Calculated properties

Formula & Space group & System & Theory & Remark & Result \\
\hline
the aqueous cleavage of the Si-H bond of Si(OSiH3)(SiH3)2-H (a cluster model of silicon's native oxide) by HF2⁻ & - & 3 further explicit waters, etchant at 1 mol/L, associative path & ωB97M-V/SMD//B3LYP-D4 & this method missed its lab check; the change with temperature is unreliable & Δ‡G at 80 °C (greatest increase from the reactants or any preceding local minimum) 73.9 kJ mol⁻¹; log10 of the per-bond transition state theory rate in s⁻¹ at 80 °C in 1 M etchant 1.9 \\
θ-aluminum(III) oxide & No. 12 & Si–vacancy defect pair (Si$_\text{Al}$–Va$_\text{O}$), charge 0, spin 1/2, on the Al site with 4 O at a mean 1.77 Å and the O site with 3 Al at a mean 1.79 Å, about C1 symmetry, nucleus: O with 1 Si at 1.75 Å and 3 Al at 1.94 to 2.10 Å, 4.46 Å from the atom with the most spin & HSE06 hybrid DFT & - & principal component of A(¹⁷O) with the smallest absolute value -43.5 MHz; intermediate-magnitude principal value of the ¹⁷O hyperfine tensor -44.2 MHz; ¹⁷O principal hyperfine coupling constant (largest in magnitude) -59.5 MHz; core-polarization contribution to the ¹⁷O isotropic hyperfine coupling constant 3.12 MHz \\
Ga-substituted Zn$_{0.67}$Mg$_{0.33}$O in the zinc blende structure, 8.33% of cation sites, charge-balanced by empty cation sites (4.17% of cation sites) & - & relaxed lattice parameters and positions (zero stress), one Zn$_{26}$Mg$_{16}$Ga$_4$O$_{48}$ SQS, no configurational averaging & HSE06 on r2SCAN+rVV10 geometries & not checked against measurements & valence-band-edge shift from the wurtzite phase, referenced to the anions -0.14 eV; conduction band edge position relative to the wurtzite conduction band edge, aligned at the anions -0.11 eV \\
HfO$_2$ (hafnium(IV) oxide) & No. 29 & La–La defect pair (La$_\text{Hf}$–La$_\text{Hf}$), charge -1, spin 1/2, about C1 symmetry, nucleus: O with 2 Hf at 1.99 to 2.13 Å, 1 O at 2.25 Å and 1 La at 2.58 Å, 2.25 Å from the atom with the most spin & DD-PBE0 on HSE06 geometries & this charge is never the stable one; the defect's images may have set the spin's place; the electron may be partly the host's own & ¹⁷O Fermi contact term -45.3 MHz; ¹⁷O dipolar hyperfine coupling T (A∥ = a$_{iso}$ + 2T) -67.8 MHz; oxygen-17 quadrupole coupling constant (QCC) -7.14 MHz; ∫(ρ↑ − ρ↓) dV over the atom's Voronoi cell 0.422 electrons \\
amorphous In-Ga-Zn oxide (In:Ga:Zn = 1:3:6) & - & O atom (bonded to 4 Zn; 2.60 Å from the defect) at an O vacancy holding one H (charge -1; as H on metal; the missing O was bonded to 1 Ga and 3 Zn; nearest metals Zn at 1.5 Å, Ga at 1.7 Å, Zn at 2.0 Å, Zn at 2.3 Å and Ga at 3.5 Å) & LAK on r2SCAN geometries & such values missed their lab check; a learned potential made the glass; metals trap two of the electrons, and in HSE06 such forms are almost never as stable as charge +1 & C_Q(¹⁷O) -2.23 MHz \\
CH$_3$OH* decomposition to CH$_2$OH* and H* on the (10$\bar{1}$5) face of ruthenium carrying 1.8 acetylacetonate groups per square nanometer & - & 1.69 nm² cell, acac: acetylacetonate & rev-vdW-DF2 & this method missed its lab check on clean surfaces' barriers & intrinsic activation energy of the surface step, from the adsorbed reactant 0.85 eV; activation barrier for the back reaction starting from separately adsorbed products 0.99 eV \\
Si–N bond cleavage by aqueous OH⁻ in the silicon nitride cluster model SiF$_3$-NHSi(NH$_2$)$_3$ & - & associative attack at 1 molar etchant, with 3 more water molecules included explicitly & LC-ωPBE-D3(BJ)/SMD//B3LYP-D4 & this method missed its lab check; the change with temperature is unreliable; ωB97M-V's Si-N barriers are far below those from measured etch rates & log10 of the per-bond transition state theory rate in s⁻¹ at 80 °C in 1 M etchant 4.1 \\
amorphous multicomponent oxide with In, Ga and Zn cations in a mole ratio of 5:1:6 & - & O atom (neighbours Zn at 1.96 Å (which has 4 O), Zn at 1.98 Å (4 O), Zn at 2.03 Å (4 O), In at 2.20 Å (5 O); 2.44 Å from the defect) at an O vacancy (charge 0; the missing O was bonded to 2 In and 2 Zn; nearest metals In at 1.6 Å, In at 1.9 Å, Zn at 2.3 Å, Zn at 2.7 Å and Zn at 2.9 Å) & r2SCAN ΔSCF & not checked against measurements; a learned potential made the glass & O 1s core-level shift (CLS) from the mean O binding energy in the pristine film 0.56 eV \\
subsurface B migration toward the (100) surface of Rh & - & from the preferred subsurface site in the top 2.15 Å to the preferred adsorption site, at 1.7 B atoms per nm² & RPBE + harmonic transition-state theory on rescaled rev-vdW-DF2 geometries and vibrations & not checked against measurements & log₁₀ k (T = 200 °C, k in s⁻¹) 10.8; log₁₀ k (T = 300 °C, k in s⁻¹) 11.3; log₁₀ k (T = 400 °C, k in s⁻¹) 11.6 \\
ordered Mg$_{0.5}$Zn$_{0.5}$O & No. 26 & Cd substituting for Mg, chemically ordered alloy & r2SCAN meta-GGA & - & Cd–O nearest-neighbour bond length for charge +1 2.14 Å; off-centre displacement of the Cd atom at charge +1 0.09 Å; Cd–O nearest-neighbour bond length for charge 0 2.17 Å; off-centre displacement of the Cd atom at charge 0 0.01 Å \\
unsupported slab model of β-Ga$_2$O$_3$($\bar{2}$01) built from 4 cation layers of the C2/m crystal & - & indexing cell: 12.2 × 3.0 × 5.8 Å, adsorbates: none & HSE06 on r2SCAN+rVV10 geometries & not checked against measurements; the k-mesh can miss a band edge & depth of the bulk conduction band minimum below the mean vacuum level of the two faces 4.74 eV \\
adsorbed RuH$_2$(PF$_3$)$_4$ splitting into adsorbed RuH$_2$(PF$_3$)$_3$ and adsorbed PF$_3$ on the Al-terminated (100) facet of RuAl, precovered with 1.9 CH$_3$CH(CH$_2$)CH$_3$ nm⁻² & - & surface cell area 1.61 nm² & rev-vdW-DF2 & this method missed its lab check on clean surfaces' barriers; any barrier to entering the layer is left out; further bonds break past the saddle & E$_a$,app (from the gas-phase reactant) -0.28 eV \\
amorphous In-Zn mixed oxide with a molar In-to-Zn ratio of 1:2 & - & In atom (bonded to 5 O; 3.26 Å from the defect) at an O vacancy (charge 0; the missing O was bonded to 1 In and 3 Zn; nearest metals Zn at 1.6 Å, In at 1.6 Å, Zn at 2.2 Å, Zn at 2.8 Å and In at 3.3 Å) & r2SCAN meta-GGA & such values missed their lab check, which had only other elements; a learned potential made the glass; it may ionize in a larger cell; the sign means little, as η is near 1 & ¹¹⁵In NMR quadrupolar coupling parameter C_Q -263 MHz; quadrupolar asymmetry parameter η$_Q$ 0.90 \\
aqueous reaction HOCl + H15FOSi10 (SMILES O[Si]1(F)[SiH]2[SiH2][SiH]3[SiH2][SiH]([SiH2]2)[SiH2][SiH]1[SiH2]3) → HCl + H15FO2Si10 (SMILES O[Si]1(F)O[SiH]2[SiH2][SiH]3[SiH2][SiH]([SiH2]2)[SiH2][SiH]1[SiH2]3) & - & undissociated solutes at 1 mol L⁻¹ in pure water, no explicit solvent molecules & LC-ωPBE-D3(BJ)/SMD//B3LYP-D4 & checked against only a few measurements & reaction free energy at 25 °C -425.0 kJ mol⁻¹ \\
2H-moly disulfide & No. 194 & C–C defect pair (C$_\text{S}$–C$_\text{S}$), 2H polytype, at the measured lattice, charge -1, D3h symmetry, local vibrational mode: the highest of 5, shared by the defect's C and C & RPBE & - & harmonic vibrational frequency 687 1/cm \\
reaction Ru(acac)2(CO)2(g) + 6 AlH3(N(CH3)3)(g) → RuAl6(s) + 6 N(CH3)3(g) + 2 CH3CHCH2(g) + 6 CO(g) + 10 H2(g) & - & acac: acetylacetonate & CCSD(T) with measured sublimation enthalpies and rev-vdW-DF2's formation energy of the solid & - & enthalpy of reaction at 298 K 3.16 eV \\